When Ge-site-doped SiGe (F-43m) with 3.7×10²⁰ V atoms per cm³ (1.56% of that sublattice) (ordered alloy, periodic array of neutral dopants, at the undoped r2SCAN lattice, no spin-orbit coupling) is calculated with TASK on r2SCAN geometries (remark: the same calculation in HSE06 missed its lab check), the calculated Eg(charged) − Eg(neutral) for the undoped host with as many holes in jellium is 0.009 eV, the optical effective mass of the undoped host with the same number of holes in a jellium background is 0.273 m_e and the unscreened plasma energy Ep of the host crystal with the same hole density compensated by jellium instead of dopant ions is 1.36 eV.